{"compound": "RbKCl2F12", "space_group": "R-3, #148", "method": "DFT (LDA)", "remark": "doubtful", "directionally averaged hole effective mass (harmonic mean) [m_0]": 5.844}
{"compound": "BaPbHf2O6", "space_group": "Amm2", "system": "Sb substituting for Pb, 1 in 4", "method": "r2SCAN+rVV10", "net μ_spin per cell [Bohr magnetons]": 1, "largest atomic spin magnetic moment [Bohr magnetons]": 0.164}